DFT-r2SCAN predicts that Ca₃MgGa in Cmcm, orthorhombic has an average volume per atom of 30 Å³ per atom.